First-principles data

HSE06 gives oxygen on the nitrogen site next to a nitrogen-site vacancy in gallium mononitride (charge +1, spin 1/2, about Cs symmetry, nucleus: Ga with 3 N at 1.94 to 1.97 Å, 3.12 Å from the atom with the most spin, mean of 2 alike) (remark: the isotropic part lacks core polarization) a ⁶⁹Ga isotropic hyperfine coupling of 627 MHz and an axial hyperfine coupling constant b of ⁶⁹Ga (with A∥ = a + 2b) of 31.7 MHz.